DFT results

Calculations on the reaction O-H* + Al2Me6 → O-Al2Me5* + CH4 (first ligand exchange) on OH-terminated α-cristobalite SiO2(101) with 4.9 OH nm⁻² as single silanols (in-plane supercell area of 1.63 nm²) with HSE06-D3(BJ)//r2SCAN+rVV10 (remark: r2SCAN+rVV10 missed its lab check on barriers) yield an energy barrier relative to the adsorbed reactants of 0.56 eV, a barrier height measured from the separated reactants of -0.19 eV, a reverse activation energy relative to the adsorbed products of 2.48 eV and an overall barrier height including desorption, max(E_j − E_i) over all states i and later states j of 0.56 eV.
Calculations on the etch step (*Si)3Si(CH3) + HF(g) + HF(g) → (*Si)3SiF + CH4(g) + HF(g) (HF replacing CH3, with a second HF as the proton's relay) on CH3-Si(111) (every atop Si site bearing one CH3) (simulation cell of 1.15 nm²) with r2SCAN+rVV10 (remark: this method missed its lab check on barriers; a lower path may exist) yield an activation barrier relative to the adsorbed reactants of 2.01 eV, an energy of the transition state with respect to the infinitely separated reactants of 1.47 eV and a reverse activation energy relative to the adsorbed products of 3.38 eV.
Calculations on the reaction Ga(CH3)3(g) + H* → Ga(CH3)2* + CH4(g) (exchange with a surface group; the two bonds swap partners) at a surface Ge atom next to Ge on H/Si(001)-(2×1) surface (in-plane supercell area of 2.36 nm²) with rev-vdW-DF2//r2SCAN+rVV10 (remark: not checked against measurements) yield an energy barrier relative to the adsorbed reactants of 0.80 eV, a barrier height measured from the separated reactants of 0.37 eV, a reverse activation energy relative to the adsorbed products of 1.68 eV and an overall barrier height including desorption, max(E_j − E_i) over all states i and later states j of 0.80 eV.
With RPBE//r2SCAN+rVV10, we obtain for the etch step (*Ge)2GeBr2 + H2O(g) → (*Ge)GeBr2(OH) + *GeH (H2O breaking the Ge-Ge back bond; once the site has reacted with 1 Br2) on Ge(100)(2×1) with two Br atoms per dimer (one on each Ge) (simulation cell of 1.28 nm²) (remark: r2SCAN+rVV10 missed its lab check on barriers; a higher saddle may lie on the way; includes the strain of a crowded layer; one ligand starts as a bridge to another atom; other bonds change too; the saddle covers only a later part of the step) an activation barrier relative to the adsorbed reactants of 0.43 eV, an energy of the transition state with respect to the infinitely separated reactants of 0.82 eV and an overall reaction barrier, taken as the greatest climb from any state to one after it of 0.82 eV.
With RPBE//r2SCAN+rVV10, we obtain for the etch step (*N)2(*NH)SiCl + HF(g) + H2O(g) → (*N)2SiClF···*NH2 + H2O(g) (HF adding across the Si-N back bond (to *NH), with H2O as the proton's relay) on β-phase Si3N4 (0001) surface functionalized with NH2 at 6.0 groups/nm² and NH at 6.0 groups/nm² (simulation cell of 1.50 nm²) (remark: r2SCAN+rVV10 missed its lab check on barriers) an activation barrier relative to the adsorbed reactants of 1.73 eV, an energy of the transition state with respect to the infinitely separated reactants of 1.11 eV and a reverse energy barrier ΔE‡ relative to an intermediate of 1.04 eV.
Calculations on the reaction Te(C2H5)2(g) → TeC2H5* + C2H5* (dissociative adsorption; TeC2H5 goes to the In atom and C2H5 to the As atom) at two bonded surface atoms (bare In and bare As) on clean InAs (110) (A = 1.57 nm² per surface cell) with r2SCAN+rVV10 (remark: this method missed its lab check on barriers) yield an activation barrier relative to the adsorbed state of 1.84 eV, an E_TS − E(separated reactants) of 0.47 eV and a reverse barrier height E_b,rev of 2.00 eV.
With rev-vdW-DF2//r2SCAN+rVV10, we obtain for the reaction PHC(CH3)3* → PH* + H* + CH2C(CH3)2(g) (β-hydride elimination; the group's β H atom goes to a surface Sb atom that is three or more bonds from its site) at two bonded surface atoms (Ga-PHC(CH3)3 and Sb-H) on otherwise clean GaSb(110) surface (A = 1.58 nm² per surface cell) (remark: not checked against measurements; a lower path may exist) an energy barrier measured from the start of the path of 2.65 eV, a reverse activation energy from the adsorbed products of 0.18 eV and an energetic span δE, max(E_j − E_i) with state j after state i, desorption included of 2.75 eV.
With r2SCAN+rVV10, we obtain for the reaction O-GaEt2* + OH → O-GaEt(OH)* + Et (ligand's substitution by a radical; following O-H* + GaEt3 → O-GaEt2* + C2H6; the grafted Ga is bonded to one O and one OH of the surface) on hydroxylated β-Ga2O3(010) with a terminal-OH coverage of 5.8 per nm² and a bridging-OH coverage of 5.8 per nm² (A = 1.37 nm² per surface cell) (remark: not checked against measurements; no saddle was found) an energy barrier measured from the start of the path of 0.00 eV.
Calculations on the reaction F* + H* → HF(g) (recombinative desorption) at neighbouring atoms of two dimers in one row (Ge-F and Sn-H) on H/Ge(001)-(2×1), H-covered everywhere but the reaction site (A = 2.56 nm² per surface cell) with r2SCAN+rVV10 (remark: this method missed its lab check on barriers) yield an activation energy barrier (E_a) of 1.58 eV, a reverse activation energy from the adsorbed products of 0.32 eV and an energetic span δE, max(E_j − E_i) with state j after state i, desorption included of 1.62 eV.
Calculations on the reaction AlCH3(g) + H* → AlH(CH3)* (insertion in a surface bond) at a surface Si atom on H-covered 3C-SiC(001)-2×1 (1.52 nm² cell) with r2SCAN+rVV10 (remark: not checked against measurements) yield an activation barrier relative to the adsorbed state of 0.69 eV, an E_TS − E(separated reactants) of 0.12 eV and a reverse barrier height E_b,rev of 1.96 eV.
With ωB97M-V//r2SCAN+rVV10, we obtain for the reaction H2(g) + CH3* → H* + CH4(g) (exchange with a surface group; the molecule's H atom bonds to the surface group's C atom, and the rest of the molecule stays on the surface) at a surface Ga atom on otherwise clean 2×2-reconstructed GaAs(111)A (As-H at a neighbouring site, 1.66 nm² periodic surface cell) (remark: not checked against measurements) an activation barrier relative to the adsorbed state of 1.75 eV, an E_TS − E(separated reactants) of 1.66 eV, a reverse activation energy from the adsorbed products of 2.18 eV and an energetic span δE, max(E_j − E_i) with state j after state i, desorption included of 1.75 eV.
With HSE06-D3(BJ)//r2SCAN+rVV10, we obtain for the etch step *InF2 + HF(g) → *InF2-F + H (on 1 O), where F is shared with In and In (HF splitting its H-F bond; once the site has reacted with 2 HF) on bare bixbyite In2O3(111) slab (simulation cell of 1.78 nm²) (remark: not checked against measurements; a lower path may exist) an activation barrier relative to the adsorbed reactants of 1.55 eV, an energy of the transition state with respect to the infinitely separated reactants of 0.34 eV and a back-reaction barrier of 0.33 eV.
Calculations on the ligand transfer F* + Si(CH3)3(NMe2) → NMe2* + SiF(CH3)3, which hands NMe2 to a top Al atom (originally bonded to 5 F) on 5-fold site of α-AlF3(01-12) (surface area of 1.92 nm² per cell) with rev-vdW-DF2//r2SCAN+rVV10 (remark: r2SCAN+rVV10 missed its lab check on barriers) yield an activation barrier relative to the adsorbed state of 1.37 eV, an E_TS − E_separated reactants of 0.17 eV and a reverse activation energy from the adsorbed products of 0.52 eV.